DFT results

## V4O2H7F (P1, #1)
HISS results
remark: doubtful: the cell and its end members may not have kept one structure
energy of mixing from V2OF4 and V2OH4 in the C2/c structure: -301.8 meV/atom